## AgVOF₄ (P2₁/c)
r2SCAN meta-GGA results
C11: 46.7 GPa
C12: 24.8 GPa
C13: 15.5 GPa
C22: 45.8 GPa
C23: 19.3 GPa
C33: 43.7 GPa

## Cd₂UO₅ (C2/c)
r2SCAN meta-GGA results
C46: 3.2 GPa

## La2MgRh4Ga3 (P-4m2)
r2SCAN meta-GGA results
C11: 163 GPa
C12: 79.6 GPa
C13: 98.1 GPa
C33: 155 GPa
C44: 20.5 GPa
C66: 37.7 GPa

## GaAlSe₃ (Cc)
r2SCAN+rVV10 results
C11: 75.8 GPa
C12: 22.6 GPa
C13: 16.3 GPa
C22: 66.3 GPa
C23: 14.9 GPa
C33: 98.1 GPa

## Zn₂CoF₆ (C2/c)
r2SCAN+U results
C46: 0.1 GPa

## Mg2CoRuAs2 (Ibam)
r2SCAN meta-GGA results
C44: 42.1 GPa
C55: 62.1 GPa
C66: 39.1 GPa

## Sr₂MgAs₂ (Cmc2₁)
r2SCAN+rVV10 results
C11: 98.3 GPa
C12: 27.1 GPa
C13: 27.3 GPa
C22: 74.8 GPa
C23: 30.8 GPa
C33: 59.8 GPa

## V₆WMo (Amm2)
r2SCAN meta-GGA results
C11: 273 GPa
C12: 133 GPa
C13: 175 GPa
C22: 317 GPa
C23: 119 GPa
C33: 273 GPa